First-principles data

Y$_2$ScGaN$_4$ (R3m), on the lattice of Y2ScInN4 | DFT (r2SCAN) | mean NN distance: 2.351 angstrom | average nearest-neighbor distance at the 6-coordinate Ga site: 2.290 angstrom
CrRu$_2$Pb (R$\bar{3}$m), on the lattice of CrRu2Sn | DFT (PBEsol) | mean NN distance: 2.660 angstrom | average nearest-neighbor distance at the 8-coordinate Pb site: 2.663 angstrom
Mg$_3$Ga$_2$O$_6$ (R3m), on the lattice of Mg3In2O6 | DFT (r2SCAN) | mean NN distance: 2.037 angstrom | mean radius of the first coordination shell around the gallium site: 2.097 angstrom
Mg2CdHgS2Se2 (Pmm2), +3% biaxial strain in the (010) plane, other dimensions held | DFT (r2SCAN) | mean NN distance: 2.572 angstrom | shortest Mg–neighbor distance in the first coordination shell: 2.529 angstrom | maximum distance from Mg to its first-shell neighbors: 2.612 angstrom
Zr$_2$SnS$_6$ (C2/m), on the lattice of Zr2TiS6 | r2SCAN+rVV10 | mean NN distance: 2.520 angstrom | average nearest-neighbor distance at the 6-coordinate Sn site: 2.555 angstrom
SnGeBi$_2$Te$_5$ (R3m), +2.4% uniaxial strain along [1-100], other dimensions held | r2SCAN+rVV10 | mean NN distance: 3.011 angstrom | shortest Sn–neighbor distance in the first coordination shell: 2.971 angstrom | maximum distance from Sn to its first-shell neighbors: 2.993 angstrom
InGa$_3$P$_3$Sb (R3m), on the lattice of InAl3P3Sb | DFT (r2SCAN) | mean NN distance: 2.430 angstrom | average nearest-neighbor distance at the 4-coordinate Ga site: 2.483 angstrom
AsSCl (P3m1), on the lattice of SbSCl | rev-vdW-DF2 | mean NN distance: 2.639 angstrom | average nearest-neighbor distance at the 6-coordinate As site: 2.671 angstrom
ScCuSi (P$\bar{6}$2m), on the lattice of ScRuSi | DFT (r2SCAN) | mean NN distance: 2.569 angstrom | average nearest-neighbor distance at the 4-coordinate Cu site: 2.523 angstrom
V$_4$C$_2$SSe (P$\bar{6}$m2), on the lattice of Ti4C2SSe | DFT (r2SCAN) | mean NN distance: 2.239 angstrom | average nearest-neighbor distance at the 3-coordinate V site: 2.105 angstrom
CaRhSi$_3$ (I4mm), on the lattice of CaRhGe3 | DFT (r2SCAN) | mean NN distance: 2.590 angstrom | mean radius of the first coordination shell around the silicon site: 2.541 angstrom
K3OCl (P4/mbm), on the lattice of K3OBr | hybrid DFT (HSE06) | mean NN distance: 2.782 angstrom | average nearest-neighbor distance at the 12-coordinate Cl site: 3.708 angstrom
LaIrAl3 (I4mm), on the lattice of LaIrGa3 | DFT (PBEsol) | mean NN distance: 2.588 angstrom | mean radius of the first coordination shell around the aluminum site: 2.609 angstrom
Al$_2$BN$_2$P (Imm2), on the lattice of Ga2BN2P | DFT (r2SCAN) | mean NN distance: 1.806 angstrom | average nearest-neighbor distance at the 3-coordinate Al site: 1.954 angstrom
Tl$_2$ZrCl$_4$IBr (Cm), +4.5% biaxial strain in the (001) plane, other dimensions held | DFT (r2SCAN) | mean NN distance: 2.736 angstrom | shortest Cl–neighbor distance in the first coordination shell: 2.471 angstrom | maximum distance from Cl to its first-shell neighbors: 2.477 angstrom
HgSnSeTe (P3m1), on the lattice of HgZnSeTe | DFT (PBEsol) | mean NN distance: 2.662 angstrom | average nearest-neighbor distance at the 4-coordinate Sn site: 2.831 angstrom
NiIn (P6/mmm), on the lattice of CuIn | DFT (r2SCAN) | mean NN distance: 2.679 angstrom | average nearest-neighbor distance at the 10-coordinate Ni site: 2.683 angstrom
ordered GaP$_{0.8}$As$_{0.2}$ (R3m), on the lattice of Ga5P4Sb | DFT (r2SCAN) | mean NN distance: 2.409 angstrom | average nearest-neighbor distance at the 4-coordinate As site: 2.459 angstrom
PbZn$_4$SeTe$_4$ (R3m), on the lattice of CdZn4SeTe4 | hybrid DFT (HSE06) | mean NN distance: 2.606 angstrom | average nearest-neighbor distance at the 4-coordinate Pb site: 3.038 angstrom
SrCaAu$_2$Al$_2$ (P$\bar{3}$m1), on the lattice of SrCaAu2Ga2 | DFT (r2SCAN) | mean NN distance: 2.846 angstrom | average nearest-neighbor distance at the 3-coordinate Al site: 2.635 angstrom
ZrNiCuAl (F$\bar{4}$3m), +1.5% biaxial strain in the (001) plane, other dimensions held | DFT (r2SCAN) | mean NN distance: 2.685 angstrom | shortest Cu–neighbor distance in the first coordination shell: 2.685 angstrom | maximum distance from Cu to its first-shell neighbors: 2.685 angstrom
Ca$_4$Pt$_2$FeNiN$_2$ (I4/mmm), +1.6% biaxial strain in the (001) plane, other dimensions held | DFT (r2SCAN) | mean NN distance: 2.338 angstrom | shortest N–neighbor distance in the first coordination shell: 1.781 angstrom | maximum distance from N to its first-shell neighbors: 1.787 angstrom
Ti2TaAu (Ama2), on the lattice of Ti2VAu | DFT (r2SCAN) | mean NN distance: 2.563 angstrom | average nearest-neighbor distance at the 14-coordinate Ta site: 2.906 angstrom
hexagonal La$_2$O$_3$, +1.8% shear strain between [1-100] and [0001] | DFT (r2SCAN) | mean NN distance: 2.435 angstrom | shortest La–neighbor distance in the first coordination shell: 2.366 angstrom | maximum distance from La to its first-shell neighbors: 2.760 angstrom